DFT results

According to PBE+D3(BJ), trigonal Sn₄ZrSe₉Te in P3m1 has an E_f of -0.53 eV/atom.

At the rSCAN level, a nanosheet of TaSnS₃Se shows a N(E) within ~0.2 eV of E_F of 0.373 states/eV per atom.